At the HISS level, Re on Ga's site in InGaZnO4 (P2/m) (with its cations ordered, net spin 1 μB at charge +3 and 2 μB at charge +2) (remark: such values missed their lab check) shows a relaxation energy (charge +3, from the geometry of charge +2) of 1.09 eV, a Huang Rhys factor (charge +3, from the geometry of charge +2) of 25, an effective phonon energy (charge +3, along the +3/+2 configuration coordinate) of 40 meV, a relaxation energy (charge +2, from the geometry of charge +3) of 1.14 eV, a Huang Rhys factor (charge +2, from the geometry of charge +3) of 26 and an effective phonon energy (charge +2, along the +3/+2 configuration coordinate) of 39 meV.